| Compound | Space group | Case | Functional | HSE06+MBD-FI exfoliation energy [meV/Å^2] |
|---|---|---|---|---|
| IrNb9S20 | P-1 | scheme: MBD-FI, parts: layers | HSE06+MBD-FI (on r2SCAN+rVV10's structures) | 19.3 |
| B2O6Pb3 | C2/m | scheme: MBD-FI, parts: layers | HSE06+MBD-FI (on r2SCAN+rVV10's structures) | 18.3 |